Computed values

* Al4CuIr2 [R-3m], applied [1-100]–[11-20] shear of +2.25%: vdW-DF-C09 DOS within ~0.2 eV of E_F 0.263 states/eV per atom, E(ε) − E(0) 1.836 meV per atom, stress in shear 1.764 GPa
* rhombohedral Sb [R-3m], under biaxial strain of +3% in the (10-10) plane, other dimensions fixed: HSE12s DOS within ~0.2 eV of E_F 0.049 states/eV per atom, E(ε) − E(0) 14.07 meV per atom, average in-plane stress (σ_xx + σ_yy)/2 (tensile > 0) 2.274 GPa
* CaMg3 [Fm-3m]: SCAN DOS within ~0.2 eV of E_F 0.539 states/eV per atom, ⟨v_F⟩ 6.628 10⁵ m/s
* FeB [P-6m2], +2.25% biaxial strain in the (11-20) plane, other dimensions held: DFT (r2SCAN) DOS within ~0.2 eV of E_F 0.434 states/eV per atom, ⟨v_F⟩ 3.697 10⁵ m/s, E(ε) − E(0) 18.80 meV per atom, average in-plane stress (σ_xx + σ_yy)/2 (tensile > 0) 15.82 GPa
* Zr3AuAl3Si2 [P-62m]: vdW-DF3-opt1 DOS within ~0.2 eV of E_F 0.599 states/eV per atom
* Ga4Pb [I4/m]: PBEsol+D3(BJ) (remark: doubtful) DOS within ~0.2 eV of E_F 0.387 states/eV per atom
* SrPtP2 [P2/m], on the lattice of SrPtAs2: DFT (PBEsol) DOS within ~0.2 eV of E_F 0.156 states/eV per atom, ⟨v_F⟩ 4.673 10⁵ m/s
* NiAs-type NbS, -3% isotropic strain within the (10-10) plane: hybrid DFT (HSE06) DOS within ~0.2 eV of E_F 0.514 states/eV per atom, ⟨v_F⟩ 6.737 10⁵ m/s, E(ε) − E(0) 31.61 meV per atom, average in-plane stress (σ_xx + σ_yy)/2 (tensile > 0) -10.88 GPa
* AlCV2 MAX phase [P63/mmc], uniaxial [11-20] strain of -1%: DFT (r2SCAN) DOS within ~0.2 eV of E_F 0.538 states/eV per atom, E(ε) − E(0) 1.220 meV per atom, uniaxial normal stress (compression negative) -3.204 GPa
* Mo3Ni [Cmmm]: hybrid DFT (HSE06) DOS within ~0.2 eV of E_F 0.636 states/eV per atom, ⟨v_F⟩ 5.722 10⁵ m/s
* Cu2GeHgSSeTe2 [Cm], uniaxial [001] strain of +1.2%: DFT (r2SCAN) DOS within ~0.2 eV of E_F 0.066 states/eV per atom, E(ε) − E(0) 0.740 meV per atom, uniaxial normal stress (compression negative) 0.793 GPa
* MoNb2Zn [P4/mmm], uniaxial strain ∥ [110]: -2.25%, transverse dimensions constant: PBEsol+SOC DOS within ~0.2 eV of E_F 0.492 states/eV per atom
* Ni2Si2Zr [I4/mmm]: DFT (r2SCAN) DOS within ~0.2 eV of E_F 0.547 states/eV per atom, ħω_p (directional average) 5.373 eV, in-plane Drude plasma frequency 4.659 eV, c-axis Drude plasma frequency 6.574 eV, directionally averaged resistivity–mean free path product 9.586 10⁻¹⁶ Ω m², ab-plane ρ × λ 11.74 10⁻¹⁶ Ω m²
* Cr6N [P-31m], same cell size and shape as Cr6O: hybrid DFT (HSE06) DOS within ~0.2 eV of E_F 0.480 states/eV per atom
* ordered Ba0.2Sr0.8 [R-3m]: DFT (LDA) DOS within ~0.2 eV of E_F 1.145 states/eV per atom
* ZrSi2 [Cmcm], -1.5% uniaxial strain along [100]: LAK DOS within ~0.2 eV of E_F 0.219 states/eV per atom